Relaxed structures from a DFT study of O on S's site at the Zn core of the 30° Shockley partial in ZnS (F-43m)

They can include metastable forms and reference structures, such as a clean host or a free molecule. Learned potentials proposed many of the starting structures, and made any amorphous part.

The defect in the dipole's cell (OS287Zn288, charge -2), relaxed in r2SCAN:
576
Lattice="20.4859 -18.6917 0.9476 19.2474 18.6917 -1.1336 0 0 15.2456" pbc="T T T"
Zn 12.67 9.676 -0.456
Zn 25.906 9.755 -0.527
S 25.897 12.069 -0.483
S 21.56 5.833 -0.376
Zn 17.112 6.579 -0.371
Zn 23.756 6.618 -0.447
S 17.101 8.922 -0.398
S 23.717 8.943 -0.446
Zn 19.304 9.708 -0.397
S 12.697 12.025 -0.443
S 19.315 12.044 -0.369
Zn 14.91 12.8 -0.373
Zn 21.521 12.837 -0.4
S 21.554 15.17 -0.329
Zn 17.179 15.935 -0.28
Zn 19.615 0.39 -0.112
Zn 12.993 0.328 -0.029
Zn 17.564 -2.727 0.085
Zn 24.247 -2.653 0.08
S 15.394 -3.522 0.166
S 28.752 -3.407 0.188
Zn 28.741 -5.778 0.29
S 13.262 -6.67 0.361
Zn 11.037 -2.736 0.391
Zn 8.857 -5.846 0.559
S 8.841 -3.546 0.643
Zn 30.993 -2.763 0.559
S 35.449 -3.551 0.659
Zn 4.516 -2.709 0.749
S 37.803 -0.416 0.792
S 4.586 -0.374 0.856
S 31.204 -0.408 0.903
Zn 2.423 0.411 0.925
Zn 35.634 0.383 0.858
Zn 9.138 0.308 0.963
S 35.748 2.715 1.014
Zn 4.834 3.521 1.099
Zn 31.4 3.577 1.108
S 9.328 2.677 1.22
S 31.424 5.881 1.194
Zn 29.246 0.612 1.252
S 29.171 2.86 1.298
Zn 25.032 3.435 1.273
Zn 7.123 6.606 1.251
Zn 27.022 6.676 1.342
S 11.562 5.764 1.411
S 24.879 5.78 1.42
S 27.009 8.983 1.37
Zn 24.813 12.865 1.432
Zn 11.578 3.377 1.46
S 18.243 5.823 1.541
Zn 13.77 6.544 1.493
Zn 20.438 6.605 1.521
S 13.779 8.9 1.459
S 20.413 8.938 1.508
Zn 15.986 9.681 1.509
Zn 22.614 9.724 1.465
S 16.011 12.025 1.533
S 22.613 12.053 1.499
Zn 18.219 12.814 1.545
S 16.125 2.708 1.598
S 22.81 2.733 1.573
Zn 18.312 3.486 1.618
S 18.266 15.152 1.619
Zn 20.477 15.956 1.59
S 27.276 -0.34 1.703
S 20.738 -0.388 1.804
Zn 16.312 0.373 1.804
Zn 22.904 0.411 1.763
S 14.167 -0.414 1.88
S 23.084 -15.942 2.036
S 18.698 -3.501 1.996
S 25.362 -3.462 2.015
Zn 20.885 -2.718 1.968
Zn 27.567 -2.686 2.043
Zn 18.701 -15.175 2.079
S 18.764 -12.84 2.14
S 25.377 -12.823 2.119
Zn 20.969 -12.048 2.107
S 20.991 -9.71 2.122
Zn 23.197 -8.927 2.123
S 16.56 -6.62 2.148
S 23.193 -6.585 2.082
Zn 18.748 -5.83 2.085
Zn 25.4 -5.81 2.114
Zn 14.262 -2.733 2.066
Zn 14.385 -12.06 2.221
S 27.623 -9.725 2.187
Zn 16.577 -8.944 2.17
S 29.848 -6.595 2.218
S 14.386 -9.743 2.257
Zn 29.838 -8.961 2.275
Zn 12.158 -5.879 2.273
S 12.127 -3.589 2.26
Zn 9.969 -8.951 2.396
S 9.954 -6.643 2.446
Zn 32.076 -5.874 2.4
S 32.115 -3.522 2.478
S 5.581 -3.508 2.641
Zn 34.348 -2.766 2.563
Zn 7.797 -2.697 2.569
S 34.487 -0.419 2.74
Zn 38.892 0.393 2.703
S 1.331 -0.395 2.829
S 7.837 -0.388 2.751
Zn 5.708 0.408 2.767
Zn 32.339 0.423 2.817
Zn 34.659 3.512 2.919
S 5.932 2.749 3.005
S 32.443 2.742 3.014
Zn 8.204 3.442 3.112
Zn 30.338 6.661 3.118
S 8.222 5.813 3.164
S 28.134 5.915 3.243
S 10.454 8.925 3.249
S 25.99 2.741 3.347
Zn 28.116 3.614 3.251
Zn 10.448 6.555 3.3
Zn 23.762 6.582 3.334
Zn 25.902 9.757 3.281
S 25.896 12.07 3.326
S 12.77 2.669 3.409
S 14.915 5.801 3.41
S 21.563 5.83 3.422
Zn 17.116 6.577 3.445
S 17.104 8.919 3.418
S 23.723 8.92 3.351
Zn 12.669 9.684 3.355
Zn 19.307 9.703 3.419
S 12.691 12.037 3.365
S 19.318 12.04 3.447
Zn 14.907 12.803 3.438
Zn 21.524 12.835 3.415
S 19.467 2.721 3.523
Zn 14.963 3.451 3.487
Zn 21.659 3.503 3.474
S 21.556 15.168 3.486
Zn 17.174 15.937 3.531
Zn 26.166 0.437 3.608
S 10.935 -0.543 3.704
S 17.44 -0.399 3.723
S 24.015 -0.391 3.686
Zn 19.604 0.391 3.689
Zn 12.995 0.328 3.784
Zn 21.995 -15.165 3.948
S 22.009 -3.495 3.889
Zn 17.564 -2.726 3.893
Zn 24.207 -2.72 3.906
S 19.783 -15.961 3.979
S 22.064 -12.825 4.01
Zn 24.28 -12.048 4.024
S 24.305 -9.702 4.032
Zn 19.879 -8.941 4.028
S 19.865 -6.609 3.994
S 26.527 -6.579 4.034
Zn 22.063 -5.83 3.983
S 15.393 -3.519 3.975
S 28.746 -3.421 4.005
S 15.467 -12.853 4.12
Zn 17.667 -12.06 4.051
S 17.68 -9.73 4.072
Zn 26.522 -8.935 4.084
Zn 15.44 -5.837 4.056
Zn 28.74 -5.795 4.106
Zn 13.283 -8.966 4.173
S 13.266 -6.658 4.172
Zn 11.037 -2.736 4.202
S 11.077 -9.72 4.292
Zn 8.857 -5.847 4.369
Zn 30.986 -2.757 4.381
S 8.841 -3.546 4.453
S 35.442 -3.545 4.467
Zn 4.518 -2.71 4.562
S 37.774 -0.412 4.592
S 4.59 -0.375 4.67
S 31.181 -0.4 4.695
Zn 2.428 0.41 4.742
Zn 35.595 0.381 4.657
Zn 9.14 0.309 4.776
S 35.729 2.714 4.817
Zn 4.834 3.519 4.911
S 9.33 2.678 5.032
Zn 31.448 3.581 4.964
S 31.436 5.888 5.012
S 29.23 2.874 5.149
Zn 7.122 6.602 5.062
Zn 29.243 0.627 5.177
S 11.563 5.766 5.224
Zn 27.023 6.685 5.156
S 27.01 8.994 5.176
Zn 24.815 12.862 5.245
Zn 11.58 3.378 5.273
Zn 24.894 3.524 5.291
S 24.854 5.847 5.259
Zn 13.771 6.547 5.305
Zn 20.453 6.594 5.339
S 13.778 8.904 5.269
S 20.422 8.928 5.319
Zn 15.986 9.683 5.321
Zn 22.625 9.709 5.27
S 16.008 12.027 5.343
S 22.618 12.042 5.308
S 16.137 2.708 5.41
S 22.73 2.718 5.405
Zn 18.331 3.48 5.427
S 18.254 5.818 5.353
Zn 18.217 12.815 5.357
S 18.262 15.153 5.428
Zn 20.474 15.955 5.402
S 27.285 -0.386 5.54
S 20.702 -0.403 5.606
Zn 16.32 0.373 5.62
Zn 22.866 0.392 5.563
S 14.171 -0.412 5.694
S 23.085 -15.943 5.85
S 18.684 -3.509 5.807
S 25.353 -3.481 5.832
Zn 20.869 -2.73 5.783
Zn 18.687 -15.179 5.888
S 18.758 -12.844 5.95
S 25.376 -12.825 5.93
Zn 20.964 -12.055 5.919
S 20.986 -9.717 5.933
Zn 23.193 -8.938 5.936
S 23.187 -6.598 5.895
Zn 18.743 -5.836 5.898
Zn 25.394 -5.826 5.933
Zn 14.264 -2.731 5.878
Zn 27.57 -2.729 5.89
Zn 14.394 -12.054 6.041
S 27.622 -9.73 5.998
Zn 16.579 -8.945 5.984
S 16.555 -6.622 5.96
S 29.845 -6.602 6.032
S 14.388 -9.739 6.07
Zn 29.837 -8.964 6.088
Zn 12.16 -5.874 6.086
S 12.128 -3.585 6.072
Zn 9.971 -8.943 6.213
Zn 32.069 -5.864 6.214
S 9.956 -6.636 6.259
S 32.103 -3.517 6.292
Zn 34.335 -2.761 6.375
Zn 7.798 -2.698 6.381
S 5.583 -3.51 6.454
S 34.48 -0.42 6.543
Zn 38.875 0.39 6.506
S 1.319 -0.395 6.636
S 7.84 -0.389 6.563
Zn 5.71 0.407 6.58
Zn 32.316 0.399 6.68
Zn 34.661 3.507 6.742
S 5.933 2.749 6.818
S 32.463 2.731 6.852
Zn 8.204 3.443 6.923
Zn 30.336 6.658 6.941
S 8.221 5.814 6.977
S 28.124 5.937 7.047
Zn 28.104 3.633 7.086
Zn 10.447 6.558 7.112
S 10.451 8.929 7.064
Zn 25.91 9.755 7.099
S 25.899 12.069 7.14
S 12.777 2.671 7.22
S 25.97 2.753 7.224
S 14.92 5.802 7.22
S 21.567 5.824 7.249
Zn 23.758 6.608 7.19
S 17.108 8.917 7.227
S 23.723 8.937 7.178
Zn 12.666 9.687 7.165
Zn 19.313 9.7 7.229
S 12.688 12.038 7.174
Zn 14.902 12.808 7.248
Zn 21.527 12.828 7.224
Zn 14.972 3.452 7.298
Zn 21.645 3.492 7.332
Zn 17.123 6.574 7.255
S 19.32 12.037 7.256
S 21.556 15.163 7.295
Zn 17.166 15.939 7.34
Zn 26.097 0.436 7.4
S 19.458 2.713 7.352
S 10.938 -0.541 7.516
S 17.446 -0.401 7.541
S 23.949 -0.402 7.474
Zn 19.615 0.382 7.516
Zn 12.999 0.33 7.596
S 21.997 -3.505 7.699
Zn 17.562 -2.728 7.708
Zn 24.197 -2.723 7.722
S 19.772 -15.963 7.788
Zn 21.987 -15.169 7.758
S 22.06 -12.83 7.821
Zn 24.277 -12.054 7.836
S 24.303 -9.709 7.845
Zn 19.877 -8.946 7.841
S 19.859 -6.614 7.806
S 26.526 -6.59 7.848
Zn 22.057 -5.836 7.795
S 15.391 -3.519 7.788
S 28.754 -3.438 7.825
S 15.471 -12.856 7.935
Zn 17.667 -12.062 7.865
S 17.68 -9.732 7.884
Zn 26.52 -8.942 7.896
Zn 15.44 -5.838 7.87
Zn 28.739 -5.795 7.923
Zn 13.283 -8.966 7.988
S 13.266 -6.658 7.985
Zn 11.04 -2.734 8.015
S 11.078 -9.719 8.105
Zn 8.859 -5.843 8.183
Zn 30.99 -2.679 8.2
S 8.843 -3.544 8.266
S 35.436 -3.543 8.276
Zn 4.518 -2.712 8.373
S 37.77 -0.412 8.401
S 4.585 -0.376 8.479
S 31.103 -0.369 8.49
Zn 2.423 0.409 8.549
Zn 35.587 0.375 8.466
Zn 9.141 0.309 8.588
S 35.729 2.71 8.638
Zn 4.833 3.52 8.722
S 9.33 2.678 8.843
Zn 31.379 3.552 8.785
S 31.436 5.876 8.824
S 29.194 2.862 8.923
Zn 7.122 6.605 8.875
S 11.564 5.766 9.034
Zn 27.037 6.672 8.986
S 27.013 8.987 8.994
Zn 11.581 3.378 9.082
S 24.865 5.834 9.096
Zn 13.771 6.547 9.112
S 13.779 8.903 9.075
S 20.422 8.928 9.135
Zn 15.986 9.684 9.127
Zn 22.625 9.711 9.097
S 22.617 12.044 9.125
Zn 24.816 12.861 9.058
S 16.141 2.709 9.227
S 22.758 2.712 9.249
Zn 24.938 3.504 9.212
S 18.256 5.818 9.169
Zn 20.455 6.593 9.16
S 16.008 12.028 9.151
Zn 18.216 12.816 9.163
S 18.261 15.154 9.236
Zn 20.473 15.955 9.209
S 27.147 -0.424 9.252
Zn 18.336 3.48 9.256
S 20.729 -0.399 9.434
Zn 16.322 0.373 9.434
Zn 22.911 0.382 9.411
S 14.173 -0.411 9.507
S 18.687 -3.508 9.621
S 25.333 -3.506 9.64
Zn 20.873 -2.728 9.595
S 23.083 -15.944 9.659
Zn 18.681 -15.182 9.703
S 25.375 -12.824 9.743
Zn 20.961 -12.058 9.732
S 20.983 -9.722 9.746
Zn 23.189 -8.944 9.748
S 23.178 -6.608 9.706
Zn 18.744 -5.835 9.711
Zn 25.384 -5.836 9.742
Zn 14.265 -2.731 9.692
Zn 27.537 -2.686 9.665
Zn 29.208 0.61 9.682
S 18.757 -12.847 9.764
S 27.622 -9.727 9.813
Zn 16.578 -8.946 9.797
S 16.556 -6.623 9.773
Zn 14.386 -12.062 9.854
S 14.389 -9.743 9.882
Zn 29.834 -8.953 9.905
S 29.841 -6.59 9.856
Zn 12.161 -5.875 9.899
S 12.129 -3.585 9.885
Zn 9.972 -8.944 10.026
Zn 32.067 -5.858 10.021
S 9.956 -6.637 10.072
S 32.106 -3.518 10.097
Zn 7.798 -2.698 10.193
Zn 34.331 -2.745 10.186
S 5.582 -3.511 10.265
S 34.473 -0.411 10.349
Zn 38.875 0.39 10.313
S 1.319 -0.395 10.445
S 7.838 -0.389 10.373
Zn 5.708 0.407 10.389
Zn 32.25 0.352 10.447
S 5.932 2.749 10.628
Zn 34.621 3.492 10.553
S 32.429 2.706 10.672
Zn 8.204 3.443 10.734
Zn 30.334 6.654 10.742
S 8.221 5.814 10.788
Zn 28.198 3.592 10.902
S 28.134 5.919 10.878
Zn 10.447 6.557 10.921
S 10.454 8.926 10.873
Zn 25.908 9.75 10.912
S 12.771 2.67 11.03
S 14.915 5.802 11.029
Zn 23.773 6.583 11.024
S 17.103 8.921 11.036
S 23.726 8.921 10.999
Zn 12.669 9.685 10.973
Zn 19.307 9.705 11.038
S 12.691 12.034 10.981
S 25.898 12.065 10.953
Zn 21.522 12.836 11.034
S 26.039 2.727 11.136
Zn 14.964 3.453 11.106
S 21.572 5.824 11.071
Zn 17.117 6.578 11.063
S 19.317 12.042 11.065
Zn 14.903 12.809 11.056
S 21.554 15.169 11.105
Zn 17.169 15.94 11.149
Zn 26.242 0.385 11.244
S 19.485 2.72 11.177
Zn 21.686 3.494 11.171
S 10.936 -0.543 11.328
S 24.029 -0.388 11.328
Zn 19.621 0.389 11.327
S 17.452 -0.397 11.354
Zn 12.996 0.328 11.407
S 22.005 -3.498 11.513
Zn 17.567 -2.725 11.521
Zn 24.204 -2.709 11.522
S 19.778 -15.964 11.598
Zn 21.99 -15.167 11.569
S 22.063 -12.826 11.633
Zn 24.279 -12.047 11.648
S 19.863 -6.611 11.619
Zn 22.061 -5.829 11.605
S 15.396 -3.518 11.601
S 28.743 -3.372 11.639
S 15.466 -12.866 11.748
Zn 17.661 -12.067 11.676
S 17.68 -9.734 11.697
S 24.307 -9.701 11.658
Zn 19.877 -8.944 11.652
Zn 26.524 -8.927 11.71
S 26.53 -6.573 11.661
Zn 15.442 -5.836 11.682
Zn 28.733 -5.741 11.734
Zn 13.284 -8.967 11.797
S 13.268 -6.658 11.797
Zn 11.038 -2.736 11.827
S 11.081 -9.721 11.917
Zn 8.858 -5.847 11.995
Zn 31.011 -2.717 12.015
Zn 29.287 0.633 12.009
S 8.842 -3.547 12.078
S 35.439 -3.542 12.084
Zn 4.517 -2.71 12.183
S 37.775 -0.411 12.211
S 4.585 -0.375 12.29
Zn 35.587 0.372 12.261
S 31.341 -0.451 12.443
Zn 9.139 0.308 12.398
Zn 2.422 0.41 12.358
S 35.734 2.709 12.439
Zn 4.833 3.521 12.533
Zn 31.374 3.557 12.599
S 31.435 5.876 12.635
S 9.328 2.678 12.654
Zn 7.123 6.606 12.686
S 11.562 5.765 12.845
Zn 27.029 6.668 12.791
S 27.011 8.98 12.809
S 29.193 2.855 12.861
Zn 11.578 3.377 12.893
S 24.88 5.784 12.932
Zn 13.769 6.546 12.923
S 13.778 8.903 12.887
S 20.415 8.936 12.943
Zn 15.984 9.685 12.939
Zn 22.616 9.722 12.898
S 22.614 12.052 12.933
Zn 24.814 12.863 12.867
S 16.13 2.708 13.033
S 18.247 5.822 12.976
Zn 20.443 6.602 12.965
S 16.008 12.029 12.961
Zn 18.216 12.818 12.975
S 18.262 15.156 13.047
Zn 20.473 15.958 13.021
S 22.824 2.726 13.094
Zn 18.319 3.485 13.052
S 20.738 -0.39 13.246
S 27.377 -0.246 13.242
Zn 16.319 0.373 13.243
Zn 22.91 0.396 13.208
Zn 25.055 3.434 13.159
S 14.171 -0.413 13.317
S 18.697 -3.502 13.434
S 25.374 -3.446 13.448
Zn 20.884 -2.719 13.407
S 23.084 -15.943 13.47
Zn 18.685 -15.18 13.508
Zn 20.966 -12.049 13.542
S 23.197 -6.581 13.518
Zn 18.748 -5.83 13.522
Zn 25.404 -5.791 13.55
Zn 14.264 -2.733 13.503
Zn 27.559 -2.569 13.49
S 18.762 -12.844 13.574
S 25.376 -12.823 13.554
S 20.992 -9.71 13.557
S 27.623 -9.726 13.623
Zn 16.578 -8.944 13.607
Zn 23.198 -8.923 13.559
S 16.56 -6.62 13.585
Zn 14.386 -12.062 13.661
S 14.389 -9.744 13.694
Zn 29.836 -8.955 13.709
S 29.845 -6.591 13.652
Zn 12.159 -5.878 13.71
S 12.128 -3.588 13.696
Zn 9.97 -8.951 13.835
Zn 32.077 -5.885 13.838
S 9.955 -6.643 13.884
S 32.127 -3.55 13.923
Zn 34.347 -2.764 14.002
Zn 7.796 -2.697 14.004
S 5.581 -3.509 14.076
Zn 38.877 0.392 14.124
S 7.836 -0.389 14.184
S 34.556 -0.43 14.202
Zn 5.707 0.408 14.2
S 1.321 -0.392 14.257
Zn 32.403 0.407 14.28
S 5.932 2.749 14.439
Zn 34.676 3.512 14.359
S 32.482 2.73 14.474
Zn 8.203 3.442 14.545
Zn 30.298 6.614 14.541
S 8.221 5.814 14.599
Zn 27.892 3.522 14.671
S 28.088 5.852 14.692
Zn 10.448 6.556 14.733
S 10.453 8.926 14.682
S 12.768 2.669 14.841
S 14.912 5.803 14.841
O 26.018 2.766 14.863
Zn 14.96 3.453 14.917
Zn 21.633 3.499 14.945
Zn 26.156 0.734 14.959
S 19.452 2.719 14.972
S 10.934 -0.544 15.137
S 24.077 -0.303 15.128
S 17.448 -0.399 15.163
S 22.044 -3.458 15.323
S 19.777 -15.962 15.408
Zn 21.991 -15.165 15.379
S 22.064 -12.825 15.444
S 19.88 -6.593 15.429
Zn 22.078 -5.799 15.414
Zn 17.673 -12.054 15.486
Zn 24.28 -12.045 15.458
S 17.689 -9.723 15.507
S 24.307 -9.698 15.467
Zn 19.886 -8.929 15.462
Zn 26.523 -8.928 15.517
S 26.531 -6.572 15.467
Zn 15.436 -5.843 15.492
S 15.477 -12.852 15.557
Zn 13.267 -8.982 15.605
S 11.062 -9.753 15.726
